Within transition-state theory on optB88-vdW//r2SCAN+rVV10 (no better than guessing on published processes), the initial uptake of bis(acetylacetonato)dicarbonylruthenium after the inhibitor aniline (100 Pa; a layer with a one-molecule gap in each cell wherever it stays) on clean Ru(0001) vs. methylated amorphous SiO2 as a proxy for SiOCH, with Si-CH3 and OH densities of 2.8 and 1.4 nm⁻² (P_prec = 10 Pa) (remark: r2SCAN+rVV10 missed its lab check on sticking probabilities; first steps on ideal surfaces, not a film's selectivity; one patch of a glass that a learned potential made; the slab may have a lower form; this approach missed its lab check on selectivity; uptake on Ru(0001) may be too high; uptake on SiOCH is rough) is found to have a log10 of the uptake rate on Ru(0001) over that on SiOCH (250 °C) of 7.9 and a log10 of the uptake rate on Ru(0001) over that on SiOCH (350 °C) of 7.4.
Within HSE06-D3//r2SCAN+rVV10, AlMe2Cl adsorbed on Si0.5Ge0.5(100)-(2×1), with one H on each dimer atom (coverage 0.82 per nm², intact) (remark: not checked against measurements; one random arrangement of the alloy; counts from the monomer, though the vapour can be largely dimers) is found to have an adsorption energy (negative if bound) of -0.79 eV.
Within DFT (r2SCAN), the asymmetric 35.4° grain boundary (1 -4 1)/(-11 -4 5) (Σ27) in L12 Al3Li (remark: not checked against measurements) is found to have a grain boundary energy of 0.65 J/m².
Within DFT (PBEsol), Cu_6 on fully CH3-terminated Si(111) (one CH3 on each top Si atom) (most stable configuration found, no reaction with the surface) (remark: the same calculation in r2SCAN+rVV10 missed its lab check; an atom lies within the surface; may include a change of the surface itself; includes the cost of raising sunken adatoms to the surface) is found to have an energy to detach one atom as an isolated adatom of 0.64 eV.
the gas-phase electron-impact dissociative ionization SnH2(AsH3) + e⁻ → AsH3⁺ + SnH2 + 2e⁻ was studied in r2SCAN-D4//ωB97X-D3(BJ) (remark: not checked against measurements), where its thermochemical threshold energy at 0 K equals 10.31 eV.
Within RPBE//rev-vdW-DF2, Ni(CH3CH(CH2)NCHCHNCH(CH3)CH3)(iPr-dad) adsorbed on Ni-terminated δ-Ni2Si(100) (axes b < a < c) (iPr-dad: 1,4-diisopropyl-1,4-diazabutadiene) (remark: the same calculation in rev-vdW-DF2 missed its lab check) is found to have a formation energy (against Ni(s), CH4(g), NH3(g) and H2(g)) of 19.95 eV.
Within LAK on r2SCAN geometries, In2O3 (Ia-3) at a substitutional La doping level of 1.9×10²¹/cm³ (6.25% of In positions) (uncharged dopants in a regular array, each next to 6 oxygen atoms, r2SCAN lattice as before doping, point symmetry 2 at the dopant, SOC ignored) (remark: not checked against measurements; another form is close in energy, and other methods may prefer it) is found to have a number of free carriers per dopant in the host's bands of 0.00.
The etch step *IrO2 + *O → IrO3(g) (the Ir is an adatom, and takes O from the terrace) on Ir(111) at a terrace loading of 1.0 O/nm² (A = 1.02 nm² per surface cell) was studied in r2SCAN+rVV10 (remark: not checked against measurements), where its reaction energy (to the adsorbed products, before desorption) equals 0.97 eV.
gaseous Al(acac)Cl2 (acac: acetylacetonate) was studied in ωB97X-D3(BJ), where its dipole moment equals 7.40 D.
An O atom (neighbours Zn at 1.99 Å (which has 4 O), In at 2.05 Å (4 O), In at 2.12 Å (5 O), Zn at 2.12 Å (4 O); 3.0 Å from the defect) at an O vacancy (charge 0; the missing O was bonded to 1 In, 1 Ga and 1 Zn; nearest metals Ga at 1.6 Å, Zn at 1.6 Å, In at 2.0 Å, In at 3.5 Å and Ga at 3.6 Å) in amorphous In-Ga-Zn oxide (In:Ga:Zn = 2:1:2) was studied in LAK with a full core hole on r2SCAN geometries (remark: such values missed their lab check; a learned potential made the glass), where its shift of the onset of the O K-edge absorption (relative to the same atom without the defect) equals -0.36 eV and its shift of the centroid of the O K-edge absorption (relative to the same atom without the defect) equals 0.04 eV.
An ordered monolayer of the thiol C7H8S (R-SH → RS* + ½ H2, R = benzyl) on (0001) face of bare ruthenium (grafting density 3.97 molecules/nm², 2 per simulation cell) was studied in optB88-vdW on rev-vdW-DF2 geometries (remark: not checked against measurements), where its reaction energy per molecule (from the uncoated surface and the gas, negative if favourable) equals -2.60 eV.
Within scalar-relativistic LDA, an isolated neutral Cu–Sb atom pair (energies in the center-of-mass system, collision at zero impact parameter, lowest state found) (remark: not checked against measurements) is found to have a distance of closest approach (at 1 eV) of 1.782 Å, a distance of closest approach (at 3 eV) of 1.704 Å, a distance of closest approach (at 10 eV) of 1.546 Å, a distance of closest approach (at 30 eV) of 1.343 Å, a distance of closest approach (at 100 eV) of 1.095 Å and a distance of closest approach (at 300 eV) of 0.868 Å.